When Cr$_{4}$BaS$_{7}$ (space group P2$_{1}$/c, no. 14) (at 300 K) is calculated with r²SCAN, the third- to second-order force ratio F$_{3}$/F$_{2}$ in percent at classical thermal displacements is 17, the 100 × τ$_{4ph}$⁻¹/τ$_{total}$⁻¹ for heat-carrying modes is 14 and the percentage contribution of tunneling to thermal conductivity is 21.

When zinc diarsenide (space group P2$_{1}$/c, no. 14) is calculated with r²SCAN, the root mean square displacement (RMSD) of Zn along the crystallographic a axis at 298 K is 0.104 Å, the √⟨u_b²⟩ of Zn at 298 K is 0.105 Å, the Zn c-axis RMS displacement at 298 K is 0.103 Å, the root mean square displacement (RMSD) of As along the crystallographic a axis at 298 K is 0.090 Å, the √⟨u_b²⟩ of As at 298 K is 0.091 Å and the As c-axis RMS displacement at 298 K is 0.091 Å.

We ran r²SCAN on ZnCa$_{2}$As$_{2}$ (space group Cmc2$_{1}$, no. 36) (at 600 K) and found that its median mean free path (MFP) of heat-conducting phonons is 10 nm, its median velocity of the phonons responsible for heat conduction is 2.4 km/s and its median lifetime of the phonons responsible for heat conduction is 3.7 ps.

We ran r²SCAN on half-Heusler SnAuEr (space group F$\bar{4}$3m, no. 216) (remark: may be too low, without LO-TO splitting) and found that its max. phonon frequency is 160 cm^-1.

We ran r²SCAN+U on manganese(II,III) oxide (space group Pbcm, no. 57) and found that its max. phonon frequency is 675 cm^-1, its ω$_{LO}$,max at Γ is 668 cm^-1, its mean vibrational frequency is 339 cm^-1, its Debye characteristic temperature from the first moment of the phonon spectrum is 650 K, its largest phonon band gap is 0 cm^-1 and its E$_{ZPE}$ is 63.0 meV atom⁻¹.

We ran r²SCAN+rVV10 on C12H8CdN10S2 (space group Aea2) and found that its mean phonon frequency ⟨ω⟩ for Cd atoms is 113 cm^-1, its mean phonon frequency ⟨ω⟩ for C atoms is 860 cm^-1, its mean phonon frequency ⟨ω⟩ for N atoms is 711 cm^-1, its mean phonon frequency ⟨ω⟩ for H atoms is 1670 cm^-1 and its mean phonon frequency ⟨ω⟩ for S atoms is 206 cm^-1.

When CuBa$_{2}$PO (space group P2$_{1}$/m, no. 11) is calculated with r²SCAN, the mean phonon frequency ⟨ω⟩ for Ba atoms is 90 cm^-1, the mean phonon frequency ⟨ω⟩ for Cu atoms is 139 cm^-1, the mean phonon frequency ⟨ω⟩ for P atoms is 218 cm^-1 and the mean phonon frequency ⟨ω⟩ for O atoms is 255 cm^-1.

When sodium tricyanomelaminate trihydrate (space group P$\bar{6}$2c, no. 190) is calculated with r²SCAN+rVV10 (remark: without LO-TO splitting), the top zone-centre optical mode is 3761 cm^-1.

We ran r²SCAN on AgYBaS$_{3}$ (space group Cmcm, no. 63) (at 300 K) and found that its third- to second-order force ratio F$_{3}$/F$_{2}$ in percent at classical thermal displacements is 21, its 100 × τ$_{4ph}$⁻¹/τ$_{total}$⁻¹ for heat-carrying modes is 13 and its percentage contribution of tunneling to thermal conductivity is 6.

We ran r²SCAN on η-carbide-type Zn$_{3}$Ti$_{3}$O and found that its bulk resistivity at room temperature is 120.0 μΩ cm.

When InAgGeTe$_{4}$ (space group I$\bar{4}$, no. 82) (at 300 K) is calculated with r²SCAN+rVV10, the median mean free path (MFP) of heat-conducting phonons is 52 nm, the median velocity of the phonons responsible for heat conduction is 1.5 km/s and the median lifetime of the phonons responsible for heat conduction is 32 ps.

We ran r²SCAN on TiZrCa$_{2}$O$_{6}$ (space group P2$_{1}$/c, no. 14) (at 300 K) and found that its κ$_{L}$ along a is 4.3 W/(m·K), its lattice thermal conductivity κ$_{l}$ in the b direction is 4.2 W/(m·K) and its phonon thermal conductivity parallel to c is 4.2 W/(m·K).

When SbO(AsO4) (space group P212121) (at 300 K) is calculated with r²SCAN, the lattice thermal conductivity is 6.1 W/(m·K), the isotope-pure lattice thermal conductivity (LTC) is 6.2 W/(m·K), the κ$_{L}$ at 100 nm grain size is 3.7 W/(m·K), the lattice thermal diffusivity is 3.0 mm²/s, the C$_{V}$/V is 2.05 MJ/(m³ K) and the heat-capacity-weighted mean anharmonic linewidth relative to frequency (%) is 1.3.

When Au$_{2}$BaGeSe$_{2}$S$_{2}$ (space group C2, no. 5) is calculated with r²SCAN+rVV10, the c$_{v}$ at 298 K is 0.227 J/g·K.

When langasite-type NbFe$_{3}$Ba$_{3}$Si$_{2}$O$_{14}$ (at 600 K) is calculated with r²SCAN+U, the third- to second-order force ratio F$_{3}$/F$_{2}$ in percent at classical thermal displacements is 23, the 100 × τ$_{4ph}$⁻¹/τ$_{total}$⁻¹ for heat-carrying modes is 14 and the percentage contribution of tunneling to thermal conductivity is 47.

We ran r²SCAN on AlRhTiMg (space group F$\bar{4}$3m, no. 216) (at 300 K) and found that its lattice thermal conductivity is 12 W/(m·K), its isotope-pure lattice thermal conductivity (LTC) is 12 W/(m·K), its κ$_{L}$ at 100 nm grain size is 7.9 W/(m·K), its lattice thermal diffusivity is 4.9 mm²/s, its C$_{V}$/V is 2.43 MJ/(m³ K) and its heat-capacity-weighted mean anharmonic linewidth relative to frequency (%) is 0.96.